Simulation summary

At the DD-RSH-CAM level, Ti-site Rh in anatase titania (space group I41/amd) shows an emission width at 300 K (hole capture at charge -1) of 0.66 eV.
At the HSE06 ΔSCF on r2SCAN+rVV10 geometries level, a C atom (in CH3; bonded to 3 H, and to Si of the surface; one of 3 alike) of reacted AlMe3 (split into Al (on N) and 3 × CH3 (on Si)) on pristine β-Si3N4(0001) (adsorption density 0.67 nm⁻²) (remark: not checked against measurements; the surface is metastable, as it has a lower form; other products may be lower) shows a core-level C 1s binding-energy shift (relative to C bonded to 3 H and Al in gaseous AlMe3) of -0.04 eV.
At the transition-state theory on ωB97M-V//PBE0-D3(BJ) level, the gas-phase reaction HfEt4 → HfHEt3 + C2H4 (remark: not checked against measurements; the saddle lies below the separated products) shows a log10 of the high-pressure rate constant in s⁻¹ (200 °C) of -0.5, a log10 of the high-pressure rate constant in s⁻¹ (300 °C) of 1.7 and a log10 of the high-pressure rate constant in s⁻¹ (400 °C) of 3.3.
At the DFT-r2SCAN level, an O atom (bonded to 4 Zn; 3.45 Å from the defect) at an O vacancy holding one H (charge +1; as H on metal; the missing O was bonded to 4 Zn; nearest metals Zn at 1.7 Å, Zn at 2.0 Å, Zn at 2.4 Å, Zn at 2.6 Å and Zn at 3.4 Å) in amorphous oxide of In and Zn in the atomic ratio 1:3 (remark: not checked against measurements; a learned potential made the glass; includes a lasting rearrangement of the glass; without the cell's charged background, about 0.2 eV higher per unit of positive charge; with the core hole its sign may differ) shows an initial-state O 1s binding-energy shift (relative to its element's mean in the defect-free film) of 0.22 eV and an initial-state O 1s binding-energy shift (relative to the same atom without the defect) of 0.15 eV.
According to HSE06 ΔSCF on r2SCAN geometries, a defect pair of the O self-interstitial and Ga-site Al in indium gallium zinc oxide (space group P2/m) (Ga and Zn ordered in rows, charge 0, on the O site with 1 Ga at 1.94 Å and 3 In at 2.21 to 2.23 Å, atom: O with 1 O at 1.45 Å, 1 Al at 1.83 Å and 1 In at 2.19 Å, part of the defect) (remark: such values missed their lab check) has a core-level O 1s binding-energy shift (relative to the mean over O's sites in the perfect crystal) of 1.83 eV.
At the PBEsol ΔSCF on r2SCAN geometries level, a defect pair of a Si monovacancy and O-site F in sinoite (disilicon dinitride oxide) (charge -3, atom: F with 1 Si at 1.58 Å, part of the defect) (remark: such values missed their lab check, which had only other elements) shows a core-level F 1s binding-energy shift (relative to F on O's site at charge +1) of -4.77 eV.
According to r2SCAN+rVV10, polar orthorhombic (Pca21) Hf0.5Zr0.5O2 with Ga on 6.25% of the cation sites and Ta on 6.25% of the cation sites (stress-free, one quasi-random Hf14Zr14Ga2Ta2O64 cell, uniform polarization reversal through the tetragonal structure) has a mean travel of the anions relative to the cations of 0.526 Å and an effective charge of an anion over its travel of -1.96 e.
At the DD-PBE0 level, one added water molecule (whole or as two hydroxyls) in amorphous In-Zn oxide (In:Zn = 2:1) (at a site beside a void where it rests at charge 0 as two hydroxyls, with O bonded to In at 2.20 Å, In at 2.31 Å, In at 2.40 Å, and O bonded to Zn at 2.02 Å, In at 2.26 Å, Fermi level at the conduction band minimum, against water vapour) (remark: a learned potential made the glass; not checked against measurements, and a related check on crystals missed; without dispersion; one site in one model) shows a formation energy (charge 0) of -1.24 eV.
At the r2SCAN ΔSCF on r2SCAN+rVV10 geometries level, a surface O atom (bonded to Sn, and to Hf of the adsorbate; level with the adsorbate-free surface's top heavy atom) beside the adsorbed product of the step O-H* + HfCl4 → O-HfCl3* + HCl on hydroxylated rutile SnO2(110), with 4.7 terminal OH and 4.7 bridging OH per nm² (adsorption density 0.78 nm⁻²) (remark: its lab check passed, but had no case like this; the product may have lower forms) shows a core-level O 1s binding energy (from the vacuum level of the adsorbate-free surface, calibrated to one measured line) of 535.20 eV, a core-level O 1s binding-energy shift (relative to the substrate's own line) of -0.80 eV, an initial-state part of the O 1s shift (relative to the substrate's own line) of -1.02 eV and a final-state (screening) part of the O 1s shift (relative to the substrate's own line) of 0.22 eV.
At the ωB97M-V//r2SCAN+rVV10 level, the reaction [C6H5N]H* + HfCl4 → [C6H5N]HfCl3* + HCl at a full inhibitor layer of aniline (bound by aniline + OH* → C6H6N* + H2O; 2.3 per nm²), less one molecule per cell, on hydroxylated monoclinic ZrO2(-111), with 4.5 bridging OH per nm² (1.33 nm² cell) (remark: not checked against measurements) shows a reaction energy (from the separated reactants to the separated products) of -1.58 eV.
At the PBE0-D3(BJ) on r2SCAN+rVV10 geometries level, one triplet O2 molecule in a-C:H with 36 at.% H (modeled as C96H54) (remark: not checked against measurements; the glass is a bond-switching model; the search can miss sites where the gas takes an electron or reacts; in some cells a lower path may be missing, or another electronic state may be lower, or the top is approximate, as no saddle converged) shows a barrier to permeation (highest point of the easiest path through the glass, relative to the free gas, median over 5 cells) of 1.54 eV and a barrier to diffusion (highest point of the easiest path through the glass, relative to the lowest site, median over 5 cells) of 1.35 eV.
According to DFT-r2SCAN, a defect pair of the O self-interstitial and Hf-site Ti in monoclinic hafnium dioxide (net charge -2, at the O lattice position having 3 Hf atoms 2.04 to 2.14 Å away) has a Bader charge of O (one atom 0.6 Å from the defect's centre) of -1.30 e, a Bader charge of Hf (one atom 1.5 Å from the defect's centre) of 2.62 e, a Bader charge of O (one atom 2.1 Å from the defect's centre) of -1.20 e, a Bader charge of Hf (one atom 2.3 Å from the defect's centre) of 2.63 e, a Bader charge of O (mean over 2 atoms 2.4 Å from the defect's centre) of -1.29 e and a Bader charge of Hf (one atom 2.4 Å from the defect's centre) of 2.63 e.
According to RPBE, an ordinary silicon-silicon bond near the boundary between nitridated SiO2 and the Si(001) surface (1.2 Å into the Si from interface 1, total charge 0, reaction: Si-Si + NH3 → Si-NH2 + H-Si) (remark: one path at one site in one model; not checked against measurements) has an energy of the initial state relative to the neutral site alone and NH3 in the gas of 0.72 eV, an energy of the transition state relative to the neutral site alone and NH3 in the gas of 2.71 eV and an energy of the final state relative to the neutral site alone and NH3 in the gas of 1.45 eV.
At the ωB97X-D3(BJ) level, gaseous B(SiH3)⁻ (doublet, anion of: (silyl)boron) shows a zero-point energy of 0.630 eV, a lowest harmonic wavenumber of 348 cm-1 and a highest harmonic wavenumber of 2091 cm-1.
At the DFT-r2SCAN level, La-doped m-Hf0.5Zr0.5O2 (P21/c), 6.25 cat% La, with 1.56% compensating O vacancies (Hf15Zr15La2O63 SQS supercell, one configuration, matched to the polar phase's (001) plane at -3% biaxial strain, own lowest-energy orientation) (remark: not checked against measurements) shows a shortest edge of the pseudocubic cell of 4.925 Å, a middle edge of the pseudocubic cell of 5.139 Å and a longest edge of the pseudocubic cell of 5.434 Å.
At the ωB97M-V without VV10//ωB97X-D3(BJ) level, gaseous Te(vinyl)2 (name: divinyltellurium) (remark: not checked against measurements) shows a mean static electronic polarizability of 13.9 Å³.
According to HSE06-D3//r2SCAN+rVV10, EtOH adsorbed on bare GaN(10-10) (1.01 intact molecules per nm²) (remark: not checked against measurements; at best metastable, as a reacted form is lower in r2SCAN+rVV10) has an adsorption energy (negative if bound) of -1.71 eV.
According to PBE0-D3(BJ)//ωB97X-D3(BJ), the gas-phase dissociative electron attachment e⁻ + Ni(EtCp)F → Ni(EtCp)⁻ + F (remark: not checked against measurements; a ground state's spin is unsure) has a thermochemical threshold energy at 0 K of 4.50 eV.
According to LAK on r2SCAN geometries, an H atom (of a hydroxyl; nearest O at 0.966 and 2.34 Å; its O has Ga at 1.93 Å (which has 5 O), Zn at 1.93 Å (4 O)) at interstitial H (charge -1; as a hydroxyl; nearest metals Zn at 2.4 Å, Ga at 2.4 Å, Zn at 2.6 Å, Ga at 2.9 Å and Zn at 3.2 Å) in amorphous phase of In-Ga-Zn-O with 1:3:6 cation stoichiometry (remark: such values missed their lab check, which had only other elements; a learned potential made the glass; it may ionize in a larger cell; metals trap two of the electrons, and in HSE06 such forms are almost never as stable as charge +1) has a quadrupole coupling C_Q of ²H of 0.296 MHz and a field-gradient asymmetry η of 0.08.
According to PBE0-D3(BJ)/SMD//B3LYP-D4, Si-Ge bond breaking by HF(aq) in SiGe modeled as a SiH(GeH3)(SiH3)-GeH3 cluster (3 additional explicit water molecules, 1 M etchant, associative pathway, not the lowest path found) (remark: this method missed its lab check; ωB97M-V's barriers for Ge and SiGe are far above those from measured etch rates) has a Gibbs energy barrier at 25 °C (largest rise from the reactants or any minimum reached first) of 111.3 kJ/mol.
At the HISS level, Cu on Si's site in 4H-SiC (space group P63mc) (on the hexagonal site of Si, net spin 2 μB at charge +1 and 3 μB at charge 0) (remark: the spin is unsure; such values missed their lab check) shows a relaxation energy (charge +1, from the geometry of charge 0) of 0.23 eV, a Huang Rhys factor (charge +1, from the geometry of charge 0) of 3.5, an effective phonon energy (charge +1, along the +1/0 configuration coordinate) of 50 meV, a relaxation energy (charge 0, from the geometry of charge +1) of 0.24 eV, a Huang Rhys factor (charge 0, from the geometry of charge +1) of 3.6 and an effective phonon energy (charge 0, along the +1/0 configuration coordinate) of 53 meV.
According to scalar-relativistic r2SCAN, a single gas-phase pair of neutral Ar and Ru atoms (spin treatment: unrestricted, state: lowest found) has an expectation value of S² (3.25 Å apart) of 6.00.
At the r2SCAN-D4//ωB97X-D3(BJ) level, the gas-phase dissociative electron attachment e⁻ + TiCpF2 → TiF2⁻ + Cp (remark: not checked against measurements) shows a thermochemical threshold energy at 0 K of 3.28 eV.
At the ωB97M-V/SMD//B3LYP-D4 with no outer waters level, the aqueous conversion of [Cu(CH3S)(H2O)2] (distorted T-shaped, singlet, ligand bound by 1 thiol S) to [Cu(CH3S)(H2O)] (linear, singlet, ligand bound by 1 thiol S) (balanced by liquid water; ligand, in any protonation state: methanethiolate) (remark: not checked against measurements) shows a standard Gibbs energy change at 25 °C of -6.8 kJ/mol.
At the r2SCAN+rVV10 level, the reaction H* + H* → H2(g) (recombinative desorption) at neighbouring atoms of two dimers in one row (Ge-H and Ge-H) on H-covered Ge(001)-2×1, with one C atom as the first atom's partner in its dimer (2.56 nm² cell) (remark: not checked against measurements) shows a reaction energy (to the separated products) of 1.62 eV, a reaction energy (to the adsorbed products, before desorption) of 1.54 eV and a desorption energy of the gaseous product of 0.08 eV.
According to ωB97X-D3(BJ), the transition state of the gas-phase reaction SiCl3(CH2CH2CH3) + Si(NH2)(OSiH3)3 → Si(OSiH3)3(NHSiCl2(CH2CH2CH3)) + HCl (singlet path; second reactant: a molecular model of an amino group on oxide; surface modeled: silicon oxynitride) has a Si-Cl distance (breaking bond) of 3.00 Å, a Si-Cl Mayer bond order (breaking bond) of 0.20, a H-N distance (breaking bond) of 1.03 Å, a H-N Mayer bond order (breaking bond) of 0.83, a Si-N distance (forming bond) of 1.83 Å and a Si-N Mayer bond order (forming bond) of 0.94.
According to DFT-PBEsol, polar orthorhombic (Pca21) ZrO2 with Ge on 9.38% of the cation sites (stress-free, one quasi-random Zr29Ge3O64 cell) (remark: not checked against measurements; the polar phase is strongly distorted) has a lattice constant a of 5.289 Å, a lattice constant b of 5.016 Å and a lattice constant c of 5.056 Å.
At the transition-state theory on ωB97M-V//r2SCAN+rVV10 level, the reaction O-[C4H12NSi]* + Hf(MeCp)2Me(OMe) → O-Hf(MeCp)2(OMe)* + [C4H12NSi]Me (Hf(MeCp)2Me(OMe) = methoxo(methyl)bis(methylcyclopentadienyl)hafnium) at a full inhibitor layer of bis(dimethylamino)dimethylsilane (bound by SiMe2(NMe2)2 + H* → SiC4H12N* + C2H7N; 2.1 per nm²) on a-SiO2 (4.1 OH/nm²) (1.45 nm² supercell, gas pressure 10 Pa) (remark: not checked against measurements; a higher saddle may lie on the way; an unconfirmed saddle; one patch of a glass that a learned potential made; the slab has a lower form; with estimated vibrations) shows a log10 of the rate constant of the reaction from the adsorbed state in s⁻¹ (250 °C) of -14.2.
At the PBEsol + Boltzmann transport with a constant mean free path level, 1T-palladium ditelluride (cell and coordinates from the r²SCAN meta-GGA) (remark: the same calculation in r2SCAN missed its lab check; without dispersion, so weakly bound layers or chains may lie too far apart) shows an apparent carrier density from the size of the mean Hall coefficient at 295 K of 1.43 ×10²² cm⁻³ and a Hall mobility at 295 K per nm of mean free path of 3.18 cm²/(V s).
According to a collision-limit estimate on ωB97M-V//PBE0-D3(BJ), the gas-phase reaction Si(GeH3)Cl3 → SiCl3 + GeH3 (remark: not checked against measurements) has a log10 of an upper bound on the high-pressure rate constant in s⁻¹ (200 °C) of -15.4, a log10 of an upper bound on the high-pressure rate constant in s⁻¹ (300 °C) of -9.5 and a log10 of an upper bound on the high-pressure rate constant in s⁻¹ (400 °C) of -5.4.
According to scalar-relativistic r2SCAN, a single gas-phase pair of neutral Na and Ba atoms (lowest electronic state identified) has an energy of the next electron configuration found above the lowest (2 Å apart) of 0.16 eV, an energy of the next electron configuration found above the lowest (2.2 Å apart) of 0.14 eV, an energy of the next electron configuration found above the lowest (2.4 Å apart) of 0.19 eV, an energy of the next electron configuration found above the lowest (2.6 Å apart) of 0.28 eV, an energy of the next electron configuration found above the lowest (2.8 Å apart) of 0.17 eV and an energy of the next electron configuration found above the lowest (3.25 Å apart) of 0.18 eV.
According to harmonic transition-state theory on r2SCAN+rVV10//rev-vdW-DF2, the reaction Hacac* → acac* + H* on Cu(111) (Hacac: acetylacetone (enol), acac: acetylacetonate) (remark: the same calculation in rev-vdW-DF2 missed its lab check on barriers) has a log10 of the forward rate constant in s⁻¹ (200 °C) of 4.9, a log10 of the forward rate constant in s⁻¹ (300 °C) of 6.3, a log10 of the forward rate constant in s⁻¹ (400 °C) of 7.2, a log10 of the backward rate constant in s⁻¹ (300 °C, per site at unit coverages) of 3.6 and a log10 of the reaction probability per collision from the gas (300 °C) of -3.4.